We ran HSE06 with spin-orbit coupling on rhombohedral BiS3Sc (R3c) and found that its excess of the least direct gap over the band gap by HSE06 with spin-orbit coupling is 0.04 eV and its narrowing of HSE06's band gap by spin-orbit coupling is 0.82 eV.
When orthorhombic BaPb3Te4 (Cmmm) is calculated with HSE06 with spin-orbit coupling, the excess of the least direct gap over the band gap by HSE06 with spin-orbit coupling is 0.02 eV and the narrowing of HSE06's band gap by spin-orbit coupling is 1.02 eV.
When monoclinic Ag2Te3Zr (C2/m) is calculated with HSE06 with spin-orbit coupling, the excess of the least direct gap over the band gap by HSE06 with spin-orbit coupling is 0.22 eV and the narrowing of HSE06's band gap by spin-orbit coupling is 0.12 eV.
We ran HSE06 with spin-orbit coupling on monoclinic P3SbSi2Zn2 (C2) and found that its excess of the least direct gap over the band gap by HSE06 with spin-orbit coupling is 0.00 eV and its narrowing of HSE06's band gap by spin-orbit coupling is 0.05 eV.
We ran HSE06 with spin-orbit coupling on monoclinic LaS3Sb (P21/c) and found that its excess of the least direct gap over the band gap by HSE06 with spin-orbit coupling is 0.24 eV and its narrowing of HSE06's band gap by spin-orbit coupling is 0.02 eV.
We ran HSE06 with spin-orbit coupling on Na2Pb3S4 (C2/m) and found that its excess of the least direct gap over the band gap by HSE06 with spin-orbit coupling is 0.00 eV.
When orthorhombic HfS4Sr2 (Pbam) is calculated with HSE06 with spin-orbit coupling, the excess of the least direct gap over the band gap by HSE06 with spin-orbit coupling is 0.00 eV and the narrowing of HSE06's band gap by spin-orbit coupling is 0.01 eV.
When tetragonal Ba4ORbSb3 (I4/mcm) is calculated with HSE06 with spin-orbit coupling, the excess of the least direct gap over the band gap by HSE06 with spin-orbit coupling is 0.11 eV and the narrowing of HSE06's band gap by spin-orbit coupling is 0.03 eV.